Calculated properties

SnGaV4N2 in P-6m2, 119Sn Mössbauer spectrum | DFT (r2SCAN) | tin isomer shift referenced to SnO2 or CaSnO3: 1.95 mm/s | quadrupole splitting ΔEQ of Sn: 2.28 mm/s | Vzz(Sn): -27.5 ×10²¹ V/m² | electric field gradient asymmetry η at the tin nucleus: 0.00
Heusler SnFeCo2, 119Sn Mössbauer spectrum | DFT (r2SCAN) | tin isomer shift referenced to SnO2 or CaSnO3: 1.22 mm/s | quadrupole splitting ΔEQ of Sn: 0.00 mm/s
SrPd2SnBi in P4/nmm, 119Sn Mössbauer spectrum | DFT (r2SCAN) | tin isomer shift referenced to SnO2 or CaSnO3: 1.85 mm/s | quadrupole splitting ΔEQ of Sn: 0.87 mm/s | Vzz(Sn): -10.5 ×10²¹ V/m² | electric field gradient asymmetry η at the tin nucleus: 0.00
Bi3Sn in Pmm2, 119Sn Mössbauer spectrum | r2SCAN+rVV10 | tin isomer shift referenced to SnO2 or CaSnO3: 2.62 mm/s | quadrupole splitting ΔEQ of Sn: -0.35 mm/s | Vzz(Sn): 4.11 ×10²¹ V/m² | electric field gradient asymmetry η at the tin nucleus: 0.41
Y2Cu2Sn in P4/mbm, 119Sn Mössbauer spectrum | DFT (r2SCAN) | tin isomer shift referenced to SnO2 or CaSnO3: 1.76 mm/s | quadrupole splitting ΔEQ of Sn: -0.53 mm/s | Vzz(Sn): 6.38 ×10²¹ V/m² | electric field gradient asymmetry η at the tin nucleus: 0.00
SnZnCo in P21/m, 119Sn Mössbauer spectrum | DFT (r2SCAN) | tin isomer shift referenced to SnO2 or CaSnO3: 1.90 mm/s | quadrupole splitting ΔEQ of Sn: 1.61 mm/s | Vzz(Sn): -19.2 ×10²¹ V/m² | electric field gradient asymmetry η at the tin nucleus: 0.28
SrPdSn in Pnma, 119Sn Mössbauer spectrum | DFT (r2SCAN) | tin isomer shift referenced to SnO2 or CaSnO3: 1.90 mm/s | quadrupole splitting ΔEQ of Sn: 0.90 mm/s | Vzz(Sn): -9.84 ×10²¹ V/m² | electric field gradient asymmetry η at the tin nucleus: 0.79
SnMgLa in P63/mmc, 119Sn Mössbauer spectrum | DFT (r2SCAN) | tin isomer shift referenced to SnO2 or CaSnO3: 1.78 mm/s | quadrupole splitting ΔEQ of Sn: -0.06 mm/s | Vzz(Sn): 0.73 ×10²¹ V/m² | electric field gradient asymmetry η at the tin nucleus: 0.00
ScSnO2 in R-3m, 119Sn Mössbauer spectrum | DFT (r2SCAN) | tin isomer shift referenced to SnO2 or CaSnO3: 2.80 mm/s | quadrupole splitting ΔEQ of Sn: -1.14 mm/s | Vzz(Sn): 13.7 ×10²¹ V/m² | electric field gradient asymmetry η at the tin nucleus: 0.00
SnFe5 in C2/m, 119Sn Mössbauer spectrum | DFT (r2SCAN) | tin isomer shift referenced to SnO2 or CaSnO3: 1.35 mm/s | quadrupole splitting ΔEQ of Sn: 0.19 mm/s | Vzz(Sn): -2.23 ×10²¹ V/m² | electric field gradient asymmetry η at the tin nucleus: 0.29
Sn2Ni9Nb in P4/mmm, 119Sn Mössbauer spectrum | DFT (r2SCAN) | tin isomer shift referenced to SnO2 or CaSnO3: 1.36 mm/s | quadrupole splitting ΔEQ of Sn: -0.09 mm/s | Vzz(Sn): 1.09 ×10²¹ V/m² | electric field gradient asymmetry η at the tin nucleus: 0.00
SnBiTlTe3 in P21/m, 119Sn Mössbauer spectrum | r2SCAN+rVV10 | tin isomer shift referenced to SnO2 or CaSnO3: 2.85 mm/s | quadrupole splitting ΔEQ of Sn: 0.85 mm/s | Vzz(Sn): -9.17 ×10²¹ V/m² | electric field gradient asymmetry η at the tin nucleus: 0.87